With r²SCAN+SOC, we obtain for the neutral lanthanum self-interstitial (La(i)) in LaRhGa5 (P4/mmm, #123) (pure-element reservoirs, 28-atom supercell) (remark: doubtful: it includes the strain energy of another functional's geometry) an E_form of -1.8 eV.
Calculations on a slab model of the (0001) surface of magnesium bismuthide (Mg3Bi2) (thickness ~14 Å, As replacing the outermost Bi atoms) with BEEF-vdW yield an ionization potential of 5.5 eV.
With r²SCAN+rVV10, we obtain for SrCaCo4N4 (I422) an E_f of -0.4 eV per atom.
With GGA-PBEsol, we obtain for Au3TaSe3S (R3m, #160) an E_f of -0.3 eV per atom.
With HSE, we obtain for Mo2Cr3Fe (R-3m) a DOS within ~0.4 eV of EF of 0.754 states/eV per atom.
With HSE, we obtain for the (100) surface of MnCoGa (I4mm) (4.4 Å film) (remark: doubtful: it includes the strain energy of another functional's geometry) a surface energy of 1.7 J m-2.
Calculations on MgPdAu6 (Fmmm) with EAM (force field) (remark: without LO-TO splitting) yield a highest Γ-point phonon frequency of 318 cm^-1.
Calculations on LaYMg6 (P4/mmm, #123) with r²SCAN+D3(BJ) yield a DOS within ~0.4 eV of EF of 0.435 states/eV per atom.
With BEEF-vdW, we obtain for La2Y4LiAg5 (I4/mmm, #139) a DOS within ~0.4 eV of EF of 1.050 states/eV per atom and an E_mix (ref. LaY2Ag3 and LaY2Li3, both P4/mmm) of -7.692 meV/atom.
With r²SCAN-L, we obtain for As substituting for Ge in SrCo3Ge2 (P6/mmm) (1 in 12) (remark: doubtful: it includes the strain energy of another functional's geometry) a substitutional energy of -0.4 eV.
Calculations on a neutral vacancy on the iridium sublattice (V(Ir)) in Ir2AuTe4 (Fd-3m, #227) (supercell of 56 atoms) with r²SCAN+SOC yield a DOS within ~0.4 eV of EF of 0.384 states/eV per atom.
With BLYP, we obtain for the (101) facet of CaLa4Zn5 (P4/mmm, #123) (slab thickness = 10.8 Å) a work function Φ of 1.9 eV.